According to DFT (r2SCAN), the Si atom at the [1-100]-axis symmetric tilt grain boundary on the (11-21) plane of hcp Ru (on a Ru site at a distance of 3.2 Å from the grain boundary plane, 1 solute atom per 0.84 nm² of boundary) (remark: this method missed its lab check) has an impurity segregation energy with respect to the substitutional position in bulk Ru (negative = attractive) of -0.10 eV.